DFT results

We ran rev-vdW-DF2 on the transition state for diffusion of C into the N-terminated ε-TaN(10-11) surface (1.2 carbon atoms nm⁻², on the path linking the energetically preferred shallow (≤ 2.15 Å) and deeper (2.15–4.3 Å) subsurface positions) (remark: the saddle leads to a state with a displaced host atom) and found that its C height above the topmost atoms of the clean surface is -3.73 Å, its shortest C–Ta distance is 1.99 Å, its shortest C–N distance is 2.38 Å and its net Bader charge of C is -1.32 e.